DFT results

The (11-20) surface of TiNb3C2P2 in P3m1 (8.1 Å film) was studied in r2SCAN, where its work function equals 4.03 eV.

The Pb_Al defect (4-fold site) in tetragonal Al₆AgCa in P4/mmm (site fraction 1/24) was studied in r2SCAN, where its density of states within about 0.4 eV of the Fermi level equals 0.245 states/eV per atom.